- AlGeS3 [P-31m], in the InGeS3 lattice: r²SCAN+D3(BJ) (remark: doubtful: a control may not isolate what it is meant to, or may not be quite as described) c44 5.37 GPa